- 2D heterostructure MgCl₂/MoS₂: r2SCAN+rVV10 with HSE06 band edges (remark: this method failed a lab check: barrier for holes) valence band step from MgCl₂ to MoS₂ 2.95 eV
- TbHg (111)/Ru (0001) junction: r2SCAN+rVV10 work of separation per unit area 3.14 J/m², shortest distance across the interface 2.69 angstrom, work function difference (TbHg minus Ru) -2.29 eV
- V₃B₂ (110)/A15 W (110) junction: r2SCAN+rVV10 work of separation per unit area 5.75 J/m², shortest distance across the interface 2.19 angstrom, work function difference (V₃B₂ minus W) 0.572 eV
- 2D heterostructure CH/GaGeTe: r2SCAN+rVV10 Eb 12.2 meV/Å^2, vertical distance between the layers 3.04 angstrom, dipole-induced potential step at the interface -0.0619 eV
- HfRu (110)/RbO (011) junction: r2SCAN+rVV10 shortest distance across the interface 1.96 angstrom, interfacial dipole shift 4.00 eV
- ZrGa in I41/amd, (110) surface: r2SCAN meta-GGA E_surf 1.75 J/m²
- W (110) on Sc₂Si₂O₇ (110): r2SCAN+rVV10 (remark: this method failed a lab check: a work of adhesion's change between two substrates) interface separation energy 1.30 J/m², Wad (capped at 2γ_metal) 1.30 J/m², Young contact angle θY 132 °
- 1L-MoSi₂N₄ on a NiAl (110) electrode: r2SCAN+rVV10 unrelaxed work of separation W_sep 0.327 J/m², vertical distance between the monolayer and the surface 3.61 angstrom, contact work function 4.90 eV, vacuum-level shift ΔE_vac upon sheet adsorption -0.389 eV